DFT results

At the ωB97M-V//ωB97X-D3(BJ) level, electron-impact cracking of Ti(NH2)2 gas to Ti(NH2)⁺ + NH2 + 2e⁻ (remark: not checked against measurements) shows a thermochemical threshold energy at 0 K of 10.19 eV.

At the r2SCAN-D4//ωB97X-D3(BJ) level, dissociative electron attachment to gas-phase S(O)H yielding H⁻ and SO (remark: not checked against measurements) shows a thermochemical threshold energy at 0 K of 1.73 eV.